Simulation summary

With r2SCAN, we obtain for Ca26PoS27 (space group I4/mmm) a ΔE_f of -2.33 eV/atom. With PBE0, we obtain for Li₂Ca₂O₃ (lithium calcium oxide) (space group R3̄m, rhombohedral) a net magnetic moment μ of 0.00 μB/atom. Calculations on Ni₁₂Sn₃Te₂ (nickel tin telluride) (space group C2/m, monoclinic) with r2SCAN yield a density of 9.25 g/cm3, a ΔE vs. competing phases of 15 meV per atom, a crystal binding energy relative to isolated atoms of 4.27 eV/atom and a total DOS at the Fermi energy of 0.35 per eV per atom. Calculations on GaN: GaN with 1 Mg, 2 O and 1 H added, and 1 N removed, in charge state −2, structure 14b570 with r2SCAN yield an E_rel (start = 0) of -1.04 eV. With r2SCAN, we obtain for Rb₂B₂As₂O₇ (space group R3̄m, rhombohedral) a density of 4.18 g/cm3, a ΔE vs. competing phases of 18 meV per atom and a crystal binding energy relative to isolated atoms of 5.05 eV/atom. Calculations on Ag₂WS₄ (silver tungsten sulfide) (space group I4̄2m, tetragonal) with HSE06 yield a calculated minimum direct energy gap of 2.49 eV. With r2SCAN+rVV10, we obtain for the (010) surface of ZrRhZn (space group Cmcm) a surface energy σ of 2.01 J/m2. With r2SCAN, we obtain for SrHgSnS₄ (strontium mercury tin sulfide) (space group I4̄, tetragonal) a mean atomic volume of 26.5 Å3/atom. Calculations on Cs₂Zn₂O₃ (cesium zinc oxide) (space group C2/m, monoclinic) with r2SCAN yield a density of 5.65 g/cm3, a ΔE vs. competing phases of 21 meV per atom and a crystal binding energy relative to isolated atoms of 3.29 eV/atom. Calculations on TaAlB4 (space group P6/mmm) with r2SCAN yield a mean atomic volume of 8.8 Å3/atom. With r2SCAN, we obtain for Rh₂In₂Sn intermetallic (space group P3̄m1, trigonal) a ΔE_f of -0.47 eV/atom. Calculations on RbCu₆Sb₂ (rubidium copper antimonide) (space group R3̄m, rhombohedral) with r2SCAN yield a net magnetic moment μ of 0.00 μB/atom.